{"formula": "monoclinic Ag3As11", "sg": "No. 8", "case": "-2% biaxial strain in the (001) plane", "xc": "MACE-MPA-0 (machine-learned potential)", "energy difference ΔE with respect to the unstrained lattice [meV/atom]": 3.432}
{"formula": "orthorhombic Ca2MgAsSb", "sg": "No. 36", "case": "at 6 GPa", "xc": "HSE06", "computed band gap E_g [eV]": 1.35}
{"formula": "FePTe", "sg": "P21/c", "case": "on the lattice of FeAsTe", "xc": "PET-OMat-S (machine-learned potential)", "lowest Γ-point phonon frequency excluding acoustic modes (imaginary reported as negative) [cm^-1]": 98.64}
{"formula": "monoclinic Sr2CAs2BrI", "sg": "No. 8", "xc": "GW (G0W0@r²SCAN)", "computed band gap E_g [eV]": 2.42}
{"formula": "Lu3SeS2", "sg": "P-3m1", "xc": "r2SCAN", "density of electronic states g(E) within roughly 0.2 eV on either side of the Fermi level [states/eV per atom]": 0.432, "free-carrier plasma energy averaged over all directions [eV]": 5.470, "in-plane Drude plasma frequency [eV]": 5.583, "intraband plasma frequency ω_p (E ∥ c) [eV]": 5.236, "orientation-averaged ρλ product [10⁻¹⁶ Ω m²]": 12.94, "ρλ perpendicular to the c-axis [10⁻¹⁶ Ω m²]": 12.51}
{"formula": "tetragonal NiCu", "sg": "No. 141", "case": "on the lattice of AuCu", "xc": "HSE06", "computed band gap E_g [eV]": 0.00}
{"formula": "Pb4CdTe5", "sg": "I4/mmm", "xc": "BLYP", "remark": "doubtful: the gap is so narrow that the bands may be inverted", "orientationally averaged effective hole mass (harmonic average) [m_e]": 0.208}
{"formula": "rhombohedral CuInAl3GaO8", "sg": "No. 160", "case": "-0.5% biaxial strain in the (0001) plane", "xc": "r2SCAN", "computed direct band gap [eV]": 0.246}
{"formula": "Ga5PAs3Sb", "sg": "R3m", "xc": "HISS+SOC", "computed band gap E_g [eV]": 0.56}
{"formula": "monoclinic ZrTi3N4O2", "sg": "No. 8", "xc": "optB88-vdW", "remark": "doubtful: it includes the strain energy of another functional's geometry", "mixing energy relative to Ti2N2O and Zr2N2O in the C2/m structure [meV/atom]": -7.135}
{"formula": "trigonal Zn2Al2Se3Te2", "sg": "No. 164", "xc": "PET-OMAD-S+D3(BJ) (machine-learned potential)", "volume [Å³/atom]": 23.4}
{"formula": "cubic AuCu7", "sg": "No. 225", "xc": "HSE06", "volume [Å³/atom]": 12.8}
{"formula": "CsRbNaAlH6", "sg": "F-43m", "xc": "HSE06", "computed direct band gap [eV]": 3.636}
{"formula": "orthorhombic Zn3Si", "sg": "No. 65", "xc": "BEEF-vdW", "formation energy per atom [eV/atom]": 0.19}
{"formula": "monoclinic HfSc2Cu3Al6", "sg": "No. 12", "xc": "r2SCAN", "density ρ [g/cc]": 5.366, "avg. NN distance r_NN [angstrom]": 2.817, "a [angstrom]": 9.775, "b-axis lattice constant [angstrom]": 5.665, "c lattice constant [angstrom]": 6.940, "cell angle beta (conventional cell) [degrees]": 90.01}
{"formula": "tetragonal BaCaBiF", "sg": "No. 129", "xc": "PET-MAD-S 1.6 (machine-learned potential)", "remark": "without LO-TO splitting", "highest-frequency Γ mode without LO–TO splitting [cm^-1]": 225}